{"compound": "cesium potassium chloride (CsKCl6)", "space_group": "P2/m", "method": "r²SCAN+rVV10", "formation energy [eV per atom]": -1.3}
{"compound": "strontium niobium oxynitride (SrNbO2N)", "space_group": "Ima2", "method": "r2SCAN meta-GGA", "formation energy [eV per atom]": -2.5}